DFT results

Calculations on CaGa2SiPN3 (Cm, no. 8) with r²SCAN+D4 (remark: doubtful: it includes the strain energy of another functional's geometry) yield an excess enthalpy over a mechanical mixture of I-42m CaGa2SiN4 and I-42m CaGa2SiP4 of 107.8 meV atom⁻¹.